Computed values

* anatase-based superlattice with TiO2 and SiO2 layers parallel to the (001) plane, alternating layers 2 and 2 cation planes thick, no external stress, P21/m structure, ideal anatase setting with a ≤ b: LDA (remark: the same calculation in r2SCAN+rVV10 missed its lab check) frequency of the a-polarised soft phonon 416 cm-1, frequency of the soft mode polarized along b 431 cm-1, soft-mode wavenumber along c 512 cm-1, soft-mode fraction of the ionic dielectric tensor component ε_ion,aa 0.21, proportion of the ionic dielectric response along b arising from the soft phonon 0.42, soft-mode share of the c-axis lattice permittivity 0.76
* low-density a-InGaZnO4 model with ρ = 5.53 g·cm⁻³, O atom (bonded to 2 Ga and 1 Zn; 3.15 Å from the defect) at an O vacancy holding one H (charge +1; as H on metal; the missing O was bonded to 1 In, 2 Ga and 1 Zn; nearest metals Ga at 1.7 Å, In at 2.5 Å, Ga at 2.6 Å, Zn at 2.7 Å and Ga at 3.4 Å): r²SCAN (remark: not checked against measurements; a learned potential made the glass; without the cell's charged background, about 0.2 eV higher per unit of positive charge; with the core hole its sign may differ) O 1s XPS binding energy shift (initial-state approximation) referenced to the mean of all O sites in the defect-free film -0.15 eV, initial-state ΔBE(O 1s) vs. the same atom without the defect -0.23 eV
* gas-phase reaction ZrCl(OiPr)3 → Zr(OiPr)3 + Cl: a collision-limit estimate on ωB97M-V//PBE0-D3(BJ) (remark: not checked against measurements) upper-limit estimate of log10(k∞ / s⁻¹) at T = 200 °C -38.3, upper-limit estimate of log10(k∞ / s⁻¹) at T = 300 °C -28.4, upper-limit estimate of log10(k∞ / s⁻¹) at T = 400 °C -21.5
* Cu(111) (clean surface), reaction Hf(MeCp)2Me(OMe) → Hf(MeCp)2(OMe)* + Me* (Hf(MeCp)2Me(OMe) = methoxo(methyl)bis(methylcyclopentadienyl)hafnium) at a full inhibitor layer of pyridine (bound by pyridine → C5H4N* + ½ H2; 4.7 per nm²), less one molecule per cell,, lateral cell area 1.48 nm², under 10 Pa of gas: transition-state theory on r2SCAN+rVV10 (remark: not checked against measurements; no saddle was found; the products lie above the transition state; with estimated vibrations) log₁₀ of the forward reaction rate per surface site (s⁻¹) at 250 °C, back reaction ignored -5.1
* reaction Ti(CH3CH(CH3)O)2* + H* → Ti(CH3CH(CH3)O)* + CH3CH(CH3)OH* on Al-terminated Al3Ti(110): harmonic transition-state theory on r2SCAN+rVV10//rev-vdW-DF2 (remark: the same calculation in rev-vdW-DF2 missed its lab check on barriers; may include the slab's own magnetism; the saddle is only one stage's, and another may be higher; DFT didn't follow the whole path) log10 of the forward rate coefficient in s⁻¹ per surface site at 200 °C, for unit coverages of the reactants -11.2, log10 of the forward rate coefficient in s⁻¹ per surface site at 300 °C, for unit coverages of the reactants -6.9, log10 of the forward rate coefficient in s⁻¹ per surface site at 400 °C, for unit coverages of the reactants -3.9
* a-HfO2 (6.7 OH/nm²), pyridine adsorbed, lateral cell area 1.19 nm², under 10 Pa of gas: transition-state theory on optB88-vdW//r2SCAN+rVV10 (remark: not checked against measurements; one patch of a glass that a learned potential made) log₁₀ of the equilibrium fractional surface coverage of the undissociated molecule at 250 °C, reactions excluded -0.5
* cleavage of RhCl(PF3)* into RhCl* and PF3* on MnP-type RhSi(011) terminated by Si (axis convention b < a < c): rev-vdW-DF2 (remark: this method puts whole depositions too far uphill) reaction energy with each species adsorbed separately 0.52 eV
* tetragonal Ta4N5 (I4/m), r²SCAN geometry: LAK + Boltzmann transport with a constant relaxation time (remark: the same calculation in r2SCAN missed its lab check on Hall coefficients for a constant mean free path; so anisotropic that a polycrystal's value can lie far from the mean) initial slope dρ_H/dB of the ordinary Hall resistivity for B ∥ a at 295 K (negative if electron-like) -1.30 ×10⁻¹⁰ m³/C, RH (ordinary, B → 0, B ∥ c, T = 295 K, negative if electron-like) -8.51 ×10⁻¹⁰ m³/C, direction-averaged ordinary low-field Hall coefficient RH at 295 K (negative for electrons) -3.70 ×10⁻¹⁰ m³/C
* 3C-SiC (F-43m), Zr on C's site, neutral, Zr relaxed off the site, like an interstitial beside a vacancy, 1e20 defects/cm³: r2SCAN + T-matrix and Boltzmann transport (remark: this method missed its lab check; may not be converged in the phonon mesh) lattice thermal conductivity (T = 300 K, boundary mean free path Λb = 20 nm) 25.0 W/m-K, lattice thermal conductivity (T = 300 K, boundary mean free path Λb = 100 nm) 46.2 W/m-K, lattice thermal conductivity (T = 300 K, boundary mean free path Λb = 1000 nm) 65.4 W/m-K
* gas-phase dissociation 1,2,4,5-C6H2F4⁻ → C6HF4 (SMILES Fc1[c]c(F)c(F)cc1F) + H⁻, parent molecule: 1,2,4,5-tetrafluorobenzene: ωB97M-V//ωB97X-D3(BJ) (remark: not checked against measurements; the ion is at best metastable) E_diss at 0 K 4.11 eV
* ZnO (bulk) (P63mc), etch reaction ZnO(s) + 2 HCOOH(g) → Zn(HCOO)2(g) + H2O(g): r2SCAN+rVV10 energy of the overall reaction per atom removed 0.93 eV
* gaseous GeMe3(CH2tBu), name: trimethyl(neopentyl)germane: binary-encounter-Bethe (BEB) theory on Hartree-Fock orbitals with an ωB97M-V threshold (remark: not checked against measurements) σ_max (total electron-impact ionization) 25.4 Å², electron energy at the ionization cross section maximum 72 eV
* gas-phase ion-pair formation e⁻ + GeMe2(NH2)2 → GeMe(NH2)2⁺ + CH3⁻ + e⁻: r2SCAN-D4//ωB97X-D3(BJ) (remark: not checked against measurements) thermochemical onset at 0 K 9.13 eV
* midpoint structure between the AbbA BccB and AbbA CaaC registries of R-stacked bilayer GaSe, planes listed from the bottom, A/B/C for anions, doped via symmetric top and back gates, Fermi-Dirac smearing of 300 K, atomic coordinates frozen: r2SCAN+rVV10 (remark: not checked against measurements) electronic free energy relative to AbbA BccB stacking with 3×10¹³ electrons per cm² 13.91 meV per unit cell
* fluorite PtAl2(110) with one adsorbed C atom per cell, 148 Å² surface cell: r²SCAN (remark: not checked against measurements) k∥-conserving fraction of electron reflection 0.60, proportion of electrons scattered into another band on reflection 0.33
* Cl⁻ + ScCl(SH) dissociation channel of isolated ScCl2(SH)⁻: ωB97M-V//ωB97X-D3(BJ) (remark: not checked against measurements) E_diss at 0 K 3.31 eV
* gas-phase dissociation GaH2(OtBu)⁻ → GaH2⁻ + OtBu: ωB97M-V//ωB97X-D3(BJ) (remark: not checked against measurements) E_diss at 0 K 3.08 eV
* non-polar Pbcn-phase Hf0.5Zr0.5O2:Sn (6.25% cation-site substitution) with uncompensated vacancies on 1.56% of the O sites, σ = 0, single SQS configuration, Hf15Zr15Sn2O63: HSE06 on r2SCAN+rVV10 geometries (remark: not checked against measurements) calculated band gap (counting any defect levels) 4.17 eV
* bismuth-doped SiGe (F-43m) with a dopant concentration of 8.7×10²⁰ atoms/cm³ (3.7% of the germanium replaced), atomically ordered alloy, neutral dopants on a regular lattice, r2SCAN cell of the dopant-free crystal, SOC off: TASK on r2SCAN geometries (remark: not checked against measurements) EF − E_CBM 0.260 eV
* the reaction CpH* → (Cp)* + H* on Mo/N-terminated β-Mo2N(001): harmonic transition-state theory on r2SCAN+rVV10//rev-vdW-DF2 (remark: the same calculation in rev-vdW-DF2 missed its lab check on barriers) log10 of the forward rate constant in s⁻¹ at 200 °C 1.7, log10 of the forward rate constant in s⁻¹ at 300 °C 3.8, log10 of the forward rate constant in s⁻¹ at 400 °C 5.4, log10 of the reverse reaction rate per site in s⁻¹ at unit coverages and 300 °C 3.2, log10 γ at 300 °C, γ = reaction probability per gas-surface collision 0.0
* Mo(110) (clean surface), reaction MoO2Cl2 → MoO2Cl* + Cl* at a full inhibitor layer of acetylacetone (enol) (bound by Hacac → C5H7O2* + ½ H2; 3.3 per nm²), lateral cell area 1.54 nm², under 10 Pa of gas: transition-state theory on optB88-vdW//r2SCAN+rVV10 (remark: not checked against measurements; an unconfirmed saddle; the adsorbed precursor is ionized, so this holds only at about one per cell; with estimated vibrations) decadic logarithm of the rate coefficient in s⁻¹ for reaction out of the adsorbed state at 400 °C 1.2
* the reaction RuF2* → RuF* + F* on Ru/Si-terminated CsCl-type RuSi(110): rev-vdW-DF2 Ru-F separation at the saddle point for the dissociating bond 3.04 angstrom, modulus of the imaginary harmonic frequency of the transition structure on a rigid slab 106 cm-1, net Bader charge of the adsorbate at the transition state -1.31 e, ZPE correction to Ea,fwd -0.02 eV
* aqueous Ge(GeH3)(OH)2–H + F⁻ reaction (Ge–H scission, cluster model of germanium), microsolvated by 3 extra waters, 1 mol/L etchant, associative route: ωB97M-V/SMD//B3LYP-D4 (remark: this method missed its lab check; ωB97M-V's barriers for Ge and SiGe are far above those from measured etch rates) gas-phase electronic contribution to the activation free energy at 25 °C 18.3 kJ mol⁻¹, ΔΔG‡_solv (continuum model, 25 °C) 73.7 kJ mol⁻¹, contribution of the zero-point energy change to the free energy of activation at 25 °C -5.7 kJ mol⁻¹, thermal enthalpy part of the Gibbs energy barrier at 25 °C -4.3 kJ mol⁻¹, ΔG‡ − ΔH‡ at 25 °C (entropic term, −TΔS‡) 64.2 kJ mol⁻¹
* amorphous Si3N4 slab terminated by F (4.3 per nm²) and NH (4.3 per nm²), reaction N-H* + Hf(NMe2)4 → N-Hf(NMe2)3* + HNMe2 (Hf(NMe2)4 = tetrakis(dimethylamido)hafnium), lateral cell area 1.16 nm², under 10 Pa of gas: transition-state theory on HSE06-D3(BJ)//r2SCAN+rVV10 (remark: r2SCAN+rVV10 missed its lab check on sticking probabilities; crowded by its periodic images; its edge-sharing tetrahedra may be unusually reactive; one patch of a glass that a learned potential made; the slab has a lower form; with estimated vibrations) common logarithm of the net per-site reaction rate in s⁻¹ at 150 °C, competition from other reactions ignored 4.0, common logarithm of the net per-site reaction rate in s⁻¹ at 250 °C, competition from other reactions ignored 2.4, common logarithm of the net per-site reaction rate in s⁻¹ at 350 °C, competition from other reactions ignored 1.1, common logarithm of the net per-site reaction rate in s⁻¹ at 450 °C, competition from other reactions ignored 0.1
* cubic AlMo3 (Pm-3n), fluorine interstitial migration, HF/H2 atmosphere at 1 bar per gas, treated as a dilute solid solution with no compound precipitation: RPBE + harmonic transition-state theory on rescaled r2SCAN geometries and vibrations (remark: not checked against measurements) common logarithm of the permeability coefficient in atoms per metre per second at 100 °C -43.6, common logarithm of the permeability coefficient in atoms per metre per second at 400 °C -16.3, common logarithm of the permeability coefficient in atoms per metre per second at 800 °C -3.6
* the reaction HCOOH* → HCO* + OH* on Rh(111): harmonic transition-state theory on RPBE//rev-vdW-DF2 log10 of the forward rate constant in s⁻¹ at 200 °C 4.0, log10 of the forward rate constant in s⁻¹ at 300 °C 5.4, log10 of the forward rate constant in s⁻¹ at 400 °C 6.4, log10 of the reverse reaction rate per site in s⁻¹ at unit coverages and 300 °C 9.0, log10 γ at 300 °C, γ = reaction probability per gas-surface collision -10.5
* cubic Dy2O3 (Ia-3), tantalum interstitial defect: G0W0 from r2SCAN + r2SCAN relaxation energies (remark: a lower state may be missing; spin-orbit coupling matters here, and is left out; less sure for a partly filled d or f shell; an unsure finite-size correction; the host's gap may be too narrow; not converged with the cell's size; not checked against measurements) (5+/4+) transition level above the valence band 2.96 eV
* cubic C (Fd-3m), (111)[11-2] shear at a constant hydrostatic pressure of 8 GPa, other stress components relaxed, stress and strain relative to the hydrostatic state: r²SCAN (remark: on a k-mesh that may miss the band edges) calculated band gap at 17.5% shear strain 0.44 eV, calculated band gap at 21% shear strain 0.00 eV, calculated band gap at 24.5% shear strain 0.00 eV, calculated band gap at 28% shear strain 0.00 eV, calculated band gap at 31.5% shear strain 0.00 eV, calculated band gap at 32.6% shear strain 0.00 eV
* the reaction N2* → 2 N* on Ir(211) precovered with 11.0 F per nm², 1.09 nm² cell: optB88-vdW//rev-vdW-DF2 (remark: not checked against measurements; the layer rearranges into a higher form than its reference, and a lower one may exist) reaction energy with each species adsorbed separately 1.85 eV
* rutile SnO2 (P42/mnm), vacancy of O next to a vacancy of Sn, charge -1, spin 1/2, about C1 symmetry, nucleus: O with 3 Sn at 2.07 to 2.08 Å, 2.63 Å from the atom with the most spin: r2SCAN on HSE06 geometries (remark: in a test radical the isotropic part was over 25% off the all-electron value) isotropic part of the ¹⁷O hyperfine tensor -15.5 MHz, ¹⁷O axial hyperfine parameter b with A∥ = a + 2b -14.2 MHz
* hydroxylated β-Ga2O3(010) with 5.8 terminal and 5.8 bridging OH/nm², reaction O-H* + SnBr4 → O-SnBr3* + HBr (first ligand exchange), 1.37 nm² simulation cell: HSE06-D3(BJ)//r2SCAN+rVV10 (remark: r2SCAN+rVV10 missed its lab check on barriers; a higher saddle may lie on the way; a lower path may exist) surface reaction barrier from the adsorbed reactant, E_act 1.60 eV, ETS − E(separated reactants) -0.18 eV, reverse barrier relative to an intermediate state 1.40 eV, overall energy barrier including desorption (largest rise from any state to a later one) 1.74 eV
* aqueous etch step in which acetic acid breaks the Mo-O bond of the MoO3 model cluster MoO2(OH)-OMoO2OH, 3 added explicit waters, c(etchant) = 1 mol/L, via initial addition of the new group to the metal: LC-ωPBE-D3(BJ)/SMD//B3LYP-D4 (remark: this method missed its lab check; in ωB97M-V/SMD it lies below a neighboring minimum, so is no barrier from that side; includes the metal's uptake of water; the metal may hold too few waters; forms with a further bridge, which can be much lower, were left out) ΔG‡(TS1) vs. separated reactants (Mo–O formation + H transfer, 25 °C) 7.6 kJ mol⁻¹, G(TS4) − G(separated reactants) for Mo-O cleavage at 25 °C 31.0 kJ mol⁻¹